DFT results

r2SCAN+U gives V<sub>4</sub>O<sub>5</sub> in #87 a formation energy of -2.34 eV/atom.

r2SCAN gives cubic Laves phase ThMg<sub>2</sub> a formation energy of 0.00 eV/atom. In experiments on ThMg2 (phase not stated), the formation enthalpy is -7.5 kcal/mol (298 K).

r2SCAN gives the (101) surface of Ag3AsS4 in I-42m a surface energy of 0.25 J/m2.

r2SCAN predicts that ScMg<sub>2</sub>Al in #216 has a density of 2.47 g/cm³, an energy above competing phases of 96 meV/atom, a cohesive energy of 2.90 eV/atom and a states at Fermi level of 0.27 per eV per atom.

G0W0@r2SCAN (with r2SCAN's spin-orbit coupling added) gives SiTe in Cmc21 a theoretical least direct gap by G0W0 with spin-orbit coupling of 1.32 eV and a theoretical excess of the least direct gap over the band gap by G0W0 with spin-orbit coupling of 0.19 eV.

r2SCAN+rVV10 predicts that Tl<sub>4</sub>HfTe<sub>4</sub> in #148 has a formation energy of -0.57 eV/atom.

r2SCAN+DMFT at 600 K with a fixed double counting gives D019 Mn3Ga in P63/mmc (double counting: fixed, kelvin: 600) a magnetic ions' share of the states at the poorer edge of the gap by DMFT, taken as 0 if there is no gap or a wide band sets it of 0.00 %.

r2SCAN+rVV10 predicts that AsS<sub>2</sub> in #4 has a volume of 22.7 Å³/atom.

r2SCAN gives SiBCNH<sub>3</sub>Cl<sub>5</sub> (012) in #11 a surface energy of 0.03 J/m2.

r2SCAN+DMFT at 600 K with a fixed double counting, paramagnetic predicts that FeB-type manganese monoboride in #62 has a paramagnet's gap by DMFT of 0.0 eV. As measured, it has a band gap of 0 eV (a metal, no gap).

r2SCAN predicts that Fe<sub>5</sub>Ni<sub>4</sub> in #139 has a bulk modulus of 189 GPa.

r2SCAN gives TaMoO<sub>4</sub> (010) in #65 an ionization energy of 4.61 eV.

r2SCAN+U predicts that nickelous oxalate (001) in #14 has a surface energy of 0.36 J/m2.

r2SCAN predicts that Sr<sub>3</sub>ZnSb<sub>2</sub>O<sub>9</sub> (01-12) in #164 has an ionization energy of 5.96 eV.

PBEsol+DMFT at 600 K predicts that Ti<sub>3</sub>ON in #161 has a magnetic ions' share of the states at the poorer edge of the gap by DMFT, taken as 0 if there is no gap or a wide band sets it of 0.00 %.

HSE06 gives SrAg3F6 in Cmmm a theoretical band gap of 1.43 eV.